First-principles data

When a Ga atom (bonded to 3 N at 1.93 to 1.94 Å; 2.0 Å from the defect's centre; 4.2 Å into the GaN from the interface at the N face (000-1) of GaN) at an N vacancy (charge +1; 3.6 Å into the GaN from the interface at the N face (000-1) of GaN) in a stack of coherently strained Al0.25Ga0.75N on GaN(0001) is calculated with hybrid DFT (HSE06) (remark: one small model of the interface; the alloy is an ordered stand-in), the q_Ga (IAO, ground state) is 0.69 e.
When a Ga atom (bonded to 1 O at 1.91 Å and 3 N at 1.95 to 1.97 Å; 5.2 Å from the defect's centre; 0.8 Å into the GaN from the interface at the Ga face (0001) of GaN) at a Ga vacancy (charge +3; 6.1 Å into the GaN from the interface at the Ga face (0001) of GaN) in a stack of Al2O3/GaN(0001) interface is calculated with hybrid DFT (HSE06) (remark: one small model of the interface; the glass has partly ordered; atoms move off their sites), the q_Ga (IAO, ground state) is 0.96 e.
When a Ga atom (bonded to 1 O at 1.84 Å, 1 F at 1.87 Å and 2 As at 2.45 to 2.54 Å; bonded to the added F; 0.6 Å into the In0.5Ga0.5As from the interface) at a Ga dangling bond (backed by two As and one O) with added F (charge 0; at the interface) in a stack of Al2O3 on the cation-terminated In0.5Ga0.5As(001) surface is calculated with hybrid DFT (HSE06) (remark: one small model of the interface; the alloy is an ordered stand-in), the q_Ga (IAO, ground state) is 0.75 e.
We ran hybrid DFT (HSE06) on a Ga atom (bonded to 4 Sb at 2.63 to 2.67 Å; 6.7 Å into the GaSb from the interface) in a stack of Al2O3/Ga-terminated GaSb(001) (remark: one small model of the interface) and found that its q_Ga (IAO, ground state) is -0.20 e.